crystal & space group & system & functional & remark & result \\
\hline
clean InSb(110) & - & reaction Ga(CH3)3(g) → Ga(CH3)2* + CH3* (dissociative adsorption; Ga(CH3)2 goes to the Sb atom and CH3 to the In atom) at two bonded surface atoms (bare In and bare Sb), 1.80 nm² cell & r2SCAN+rVV10 & not checked against measurements & pre-reaction adsorption energy, negative when bound -0.68 eV; reaction energy relative to the separated reactants -0.91 eV \\
amorphous In-Zn-O with In:Zn = 1:5 & - & O atom (bonded to 1 In and 3 Zn; 3.44 Å from the defect) at interstitial H (charge -1; as a hydroxyl; nearest metals Zn at 2.4 Å, Zn at 2.4 Å, Zn at 2.7 Å, Zn at 2.7 Å and Zn at 3.0 Å) & LAK on r2SCAN geometries & such values missed their lab check; a learned potential made the glass; it may ionize in a larger cell; metals trap two of the electrons, and in HSE06 such forms are almost never as stable as charge +1; includes a lasting rearrangement of the glass & ¹⁷O NMR quadrupolar coupling parameter C_Q 2.44 MHz \\
nitrided SiO2 film on a 4H-SiC(11-20) substrate & - & N atom (bonded to 3 Si at 1.75 to 1.77 Å; 5.1 Å from the defect's centre; 0.9 Å into the 4H-SiC from the interface) at interstitial H (charge -1; 3.5 Å into the amorphous SiO2 from the interface) in a stack & PBEsol ΔSCF on HSE06 geometries & atoms' shifts narrowly missed their lab check; one small model of the interface & N 1s CLS vs. the same atom with the defect absent -0.31 eV; initial-state part of the defect-induced N 1s BE shift (same atom, with vs. without the defect) -0.34 eV; final-state contribution to the N 1s core-level shift relative to the same atom without the defect 0.03 eV \\
amorphous Ga-Zn-O with Ga:Zn = 1:1 & - & O atom (bonded to 2 Ga and 1 Zn; 3.68 Å from the defect) at interstitial H (charge +1; as a hydroxyl; nearest metals Ga at 2.4 Å, Ga at 2.4 Å, Zn at 2.5 Å, Zn at 2.6 Å and Zn at 2.9 Å) & DFT (r2SCAN) & not checked against measurements; a learned potential made the glass; without the cell's charged background, about 0.2 eV higher per unit of positive charge; with the core hole its sign may differ & initial-state O 1s core-level shift (CLS) from the mean O binding energy in the defect-free film 0.16 eV; change in the atom's initial-state O 1s binding energy on introducing the defect 0.13 eV \\
polar orthorhombic (Pca21) ZrO2 with Si on 3.12% of the cation sites and Sn on 3.12% of the cation sites & - & stress-free, one quasi-random Zr30SiSnO64 cell & DFT (LDA) & - & mean strain-clamped static permittivity, electronic plus ionic 25.8; ε11^S (static, a = long axis) 21.1; εb at fixed strain (static) 27.8; static dielectric constant parallel to the polarization axis c at constant strain 28.4 \\
amorphous In-Ga-O with In:Ga = 1:5 & - & O atom (bonded to 3 Ga; 2.42 Å from the defect) (the higher in coupling of 2 such) at an O vacancy with two H 4.2 and 7.2 Å away (charge +2; as one H on metal and a hydroxyl; the missing O was bonded to 3 Ga; the metals nearest to the vacant site are Ga at 1.9 Å, Ga at 2.2 Å, Ga at 2.3 Å, Ga at 3.0 Å and Ga at 3.0 Å) & HSE06 on r2SCAN geometries & such values missed their lab check; a learned potential made the glass & ¹⁷O NMR quadrupolar coupling parameter C_Q 5.97 MHz \\
polar orthorhombic (Pca21) ZrO2 with Y on 3.12% of the cation sites and H on 1.56% of the anion sites & - & stress-free, one quasi-random Zr31YO63H cell & DFT (LDA) & not checked against measurements & unit-cell dimension a 5.216 Å; b 5.023 Å; unit-cell parameter c 5.041 Å \\
amorphous In-Ga-Zn oxide (In:Ga:Zn = 3:1:1) & - & In atom (bonded to 5 O; 3.37 Å from the defect) at an O vacancy (charge +2; the missing O was bonded to 3 In and 1 Zn; nearest metals In at 2.5 Å, In at 2.6 Å, Zn at 2.7 Å, In at 2.9 Å and In at 3.4 Å) & HSE06 on r2SCAN geometries & such values missed their lab check, which had only other elements; a learned potential made the glass & indium-115 quadrupolar coupling C_Q -243 MHz \\
(110) CuCl & - & reaction CuI* → Cu vacancy + CuI(g) at a top Cu atom (originally bonded to 3 Cl), 1.60 nm² cell & r2SCAN+rVV10 & not checked against measurements; the whole slab distorted, so it may not be the real surface & energy required for desorption of the etch product 3.15 eV \\
a bilayer of α-In2Se3-type In2S3 (fourfold side up) on α-In2Se3-type In2S3 (fourfold side down) sliding from AbBcA BaCcB to AbBcA CbAaC stacking & - & at -2% biaxial strain, sites lettered from the bottom, anions in capitals & rev-vdW-DF2 & not checked against measurements & 2D stiffness coefficient C11 of a single layer 85.8 N/m; 2D stiffness coefficient C12 of a single layer 36.1 N/m \\
amorphous HfO2 surface bearing 6.7 OH groups per nm² & - & reaction O-H* + Ta(NMe2)5 → O-Ta(NMe2)4* + HNMe2 (first ligand exchange), 1.19 nm² cell & HSE06-D3(BJ)//r2SCAN+rVV10 & r2SCAN+rVV10 missed its lab check on barriers; a barrierless path may exist; one patch of a glass that a learned potential made; the path ends above the lowest product, and the step's own rise may be far lower & energetic span δE, max(Ej − Ei) with state j after state i, desorption included 0.15 eV \\
product complex for the gas-phase ligand-exchange reaction IrF6 + Ga(CH3)3 → Ir(CH3)F5 + Ga(CH3)2F & - & quartet & ωB97X-D3(BJ) & - & scissile Ir–F bond distance 4.04 Å; Mayer bond order (MBO) of the Ir–F bond cleaved during the reaction 0.00; scissile Ga–C bond distance 4.82 Å; Mayer bond order (MBO) of the Ga–C bond cleaved during the reaction 0.00; Ir-C internuclear distance for the bond formed in going from reactants to products 2.02 Å; Ir-C Mayer bond order (bond formed by the reaction) 1.01 \\
thermal ALD of Cu on Cu(111) from [Cu(iPr-amd)]2, then O2, then NH3 & - & doses: 10 Pa for 2 s then 100 Pa for 10 s then 100 Pa for 10 s, with 5 s purges, iPr-amd: N,N'-diisopropylacetamidinate & a mean-field microkinetic model on RPBE//rev-vdW-DF2 (worse than guessing on published processes) & this model missed its lab check; the precursor already loosens a ligand as it lands; the model has no sink for the precursor's carbon, so any that stays limits growth; saturation is unsure, as dense layers rebuild the surface; no growth of Cu, with solid Cu2O favoured; that may be false, as this functional puts deposition too far uphill & net Cu GPC at 100 °C 0.00 atoms/nm² \\
α-cristobalite SiO2(101) surface with 4.9 single silanols/nm² & - & etch step (*O)3SiF + HF(g) → (*O)2SiF2 + *OH (HF breaking the Si-O back bond; biaxially strained by -4%), 1.50 nm² cell & r2SCAN+rVV10 & - & outward supercell dipole with surface-bound products minus that of the starting surface -0.11 e Å \\
aqueous-phase attack of the HF2⁻ ion that cleaves the Si–N bond of SiF3-NHSiH3 (a cluster representing silicon nitride) & - & 6 further explicit waters, etchant at 1 mol/L, associative path & r2SCAN-D4/SMD//B3LYP-D4 & this method missed its lab check; in ωB97M-V/SMD it lies below a neighboring minimum, so is no barrier from that side; the vibrations don't confirm a saddle & G(TS1) − G(separated reactants) for Si–O formation at 25 °C 35.8 kJ mol⁻¹ \\
wet chemical oxidation of the Ge-Si bond in SiGe (cluster model GeH2(SiH3)-SiH3) by aqueous H2O2 & - & no further explicit waters, etchant at 1 mol/L, one-step oxidation & DLPNO-CCSD(T)/CBS//B3LYP-D4 plus ωB97M-V/SMD solvation & this method missed its lab check; the change with temperature is unreliable; another saddle is lower in this method; ωB97M-V's barriers for Ge and SiGe are far above those from measured etch rates & log₁₀(k_TST/s⁻¹) per bond (80 °C, [etchant] = 1 M) -13.1 \\
monoclinic ZrO2 & P21/c & Rh on Zr's site, charge +1, spin 1, about C1 symmetry, nucleus: O with 4 Zr at 2.14 to 2.29 Å, 3.71 Å from the atom with the most spin & hybrid DFT (HSE06) & - & atomic p spin population ρp (PAW sphere) 0.010 electrons \\
hafnon (HfSiO4) & - & vacancy–Ti defect pair (V_O–Ti_Hf), charge +2, atom: Ti with 7 O at 1.86 to 2.33 Å, part of the defect & r2SCAN ΔSCF & such values missed their lab check, which had only other elements & Ti 2p BE shift due to initial-state effects, relative to the Ti-on-Hf defect at q = 0 0.53 eV \\
S_O defect near the amorphous HfO2/1L WS2 interface & - & 3.0 Å into the amorphous HfO2 from interface 1, at a site bonded to 3 Hf, Fermi level at the VBM of monolayer WS2, against orthorhombic S8 and O2 molecules & HSE06+D3(BJ) & one site in one model; includes a wider rearrangement of the stack; not converged with the cell's size; not checked against measurements & formation energy (q = +4) 0.08 eV; formation energy (q = +3) 1.93 eV; formation energy (q = +2) 2.04 eV \\
reaction Co(Me-amd)2* + H* → Co(Me-amd)* + HMe-amd* on Si-terminated CoSi2(111) precovered with 8.1 H per nm² & - & 1.49 nm² cell, HMe-amd: N,N'-dimethylacetamidine, Me-amd: N,N'-dimethylacetamidinate & harmonic transition-state theory on optB88-vdW//rev-vdW-DF2 & the same calculation in rev-vdW-DF2 missed its lab check on clean surfaces' barriers; it may split as it lands; the layer has a lower arrangement that the search missed; may be too fast, as any rise to the separated fragments isn't counted & common logarithm of the rate constant of the forward reaction in s⁻¹ per site, at 200 °C and unit coverages -3.0; common logarithm of the rate constant of the forward reaction in s⁻¹ per site, at 300 °C and unit coverages -0.2; common logarithm of the rate constant of the forward reaction in s⁻¹ per site, at 400 °C and unit coverages 1.8 \\
vacant O site in amorphous Ga–Sn–Zn oxide (Ga:Sn:Zn = 1:2:4) & - & Fermi level at the conduction band minimum, against ½O2 & DD-PBE0 & a learned potential made the glass; not checked against measurements; some of its traps are shallow in r2SCAN, and may ionise in a larger cell & std. dev. of formation energy over sites, q = 0 0.66 eV \\
Ga at the coincidence interface of Cu(111) with β-Si3N4(0001) & - & one solute atom per 0.50 nm², matched at 9:1 surface cells, rotated by 0°, Si3N4 strained by -0.3% and -0.3% & DFT (r2SCAN) & not checked against measurements; an idealized interface, with no sites tried inside the Si3N4; the fracture surfaces are metastable; may not be fully relaxed; the conductor would break within itself first & E_seg^FS, solute from a bulk substitutional site in Cu to the Cu fracture surface (negative = binding) -0.54 eV \\
amorphous Ga-Zn oxide (Ga:Zn = 1:5) & - & Ga atom (bonded to 4 O; 3.57 Å from the defect) at an O vacancy (charge 0; the missing O was bonded to 4 Zn; nearest metals Zn at 1.5 Å, Zn at 1.7 Å, Zn at 2.4 Å, Zn at 2.9 Å and Zn at 3.0 Å) & LAK on r2SCAN geometries & such values missed their lab check; a learned potential made the glass; includes a lasting rearrangement of the glass; the sign means little, as η is near 1 & gallium-71 quadrupolar coupling C_Q 14.8 MHz \\
amorphous LaAlO3 & - & reaction Al-O + HCl → Al-Cl + H-O of one molecule with one Al-O bond, mean over 3 typical bonds & r2SCAN+rVV10 & this method missed its lab check on reaction energies; a learned potential made the glass; the search is unsure in glasses with a metal; many such bonds gave no path; at some sites the attacked bond doesn't fully break; at some sites it includes a lasting rearrangement of the glass & ΔE_rxn (vs. free molecule + empty glass, negative = favourable) 0.75 eV \\
the aqueous cleavage of the Ge-Si bond of Ge(OH)3-SiH3 (a cluster model of SiGe) by water (helped by H3PO4) & - & 3 further explicit waters, etchant at 1 mol/L, direct path with no adduct & ωB97M-V/C-PCM//B3LYP-D4 & this method missed its lab check & ΔG of the reactant complex vs. separated reactants (25 °C) 13.2 kJ mol⁻¹; transition-state free energy at 25 °C for germanium–oxygen bond formation, germanium–silicon bond cleavage and 3 hydrogen transfers, referenced to infinitely separated reactants 191.5 kJ mol⁻¹; ΔG of the product complex vs. separated reactants (25 °C) -4.5 kJ mol⁻¹ \\
substitutional N on an O site near the amorphous HfO2/amorphous InGa3Zn2O8 interface & - & 0.6 Å into the amorphous InGa3Zn2O8 from interface 1, at a site bonded to 1 Ga + 1 Hf + 1 Zn & DFT (r2SCAN) & one site in one model; includes a wider rearrangement of the stack; not converged with the cell's size; an unsure charge correction; the same calculation in HSE06 missed its lab check & effective correlation energy U for defect charge q = +4 0.27 eV \\
hexagonal La2O3 & No. 164 & Y–Si defect pair (Y_La–Si_La), charge 0, spin 1/2, about Cs symmetry, nucleus: Y with 7 O at 2.19 to 2.96 Å and 1 Si at 3.19 Å, part of the defect and with the most spin & DD-PBE0 on HSE06 geometries & this charge is never the stable one & integrated spin magnetization in the atom's Voronoi volume 0.127 electrons \\
one additional F atom incorporated in an amorphous Ir45Ta55 matrix & - & in one cell, at the most stable site, with nearby atoms Ta 2.12, Ta 2.13, Ta 2.15, Ta 2.67 Å away & DFT (r2SCAN) & a learned potential made the glass & Bader charge on F -0.82 e; approximate partial volume of F 5.9 Å^3; max. host atom displacement (Ta moves most) 0.32 Å \\
N2H4* → NH2NH* + H* on EtCp-precovered Ru(10-15) (1.8 EtCp/nm²) & - & 1.69 nm² cell & harmonic transition-state theory on RPBE//rev-vdW-DF2 & - & log10 k_fwd (s⁻¹) at 200 °C 6.6; log10 k_fwd (s⁻¹) at 300 °C 7.8; log10 k_fwd (s⁻¹) at 400 °C 8.6; log10(k_rev/s⁻¹) at 300 °C, per site at unit coverages 1.9 \\
3C-SiC & - & substitutional Au on the Si site, 3C polytype, charge -1, spin 1, about C3v symmetry, nucleus: Si with 4 C at 1.82 to 1.90 Å, 3.06 Å from the atom with the most spin, mean of 3 alike & DD-PBE0 on HSE06 geometries & the ground state is unsure & integrated spin magnetization in the atom's Voronoi volume 0.013 electrons \\
a-InGaZnO (In:Ga:Zn = 2:3:1) & - & O atom (of a hydroxyl; neighbours In at 2.14 Å (which has 5 O), In at 2.37 Å (6 O), In at 2.43 Å (5 O); H at 0.986 Å; 0.99 Å from the defect) at interstitial H (charge +1; as a hydroxyl; nearest metals In at 2.5 Å, In at 2.6 Å, In at 2.8 Å, In at 2.9 Å and Ga at 3.1 Å), 1 eV broadening, energy scale calibrated to ZnO's measured peak & LAK with a full core hole on r2SCAN geometries & not checked against measurements; a learned potential made the glass & oxygen K-edge photoabsorption cross section at peak 1 of 2 1.54 Mb; O K-edge absorption cross section at the 2nd of 2 peaks 0.67 Mb \\
gaseous GeMe3(CH2tBu) & - & name: trimethyl(neopentyl)germane & G0W0@ωB97X-D3(BJ)//ωB97X-D3(BJ) & not checked against measurements & binding energy of occupied level 13 counted down from the HOMO, degenerate levels counted once 21.7 eV; binding energy of occupied level 14 counted down from the HOMO, degenerate levels counted once 22.2 eV; binding energy of occupied level 15 counted down from the HOMO, degenerate levels counted once 22.8 eV; binding energy of occupied level 16 counted down from the HOMO, degenerate levels counted once 25.6 eV \\